First-principles data

r2SCAN-L predicts that HgCd$_2$MgS$_4$ [P3m1, #156] has an atomic volume of 25.0 Å³ per atom. DFT (PBEsol) gives Co$_2$GaSc [I4/mmm, #139] an atomic volume of 12.7 Å³ per atom. r2SCAN meta-GGA gives NiMnSi$_4$ [P4/mmm, #123] an atomic volume of 12.8 Å³ per atom. PET-OMat-S (machine-learned potential) gives NiIrScMg [F$\bar{4}$3m, #216] an atomic volume of 15.5 Å³ per atom.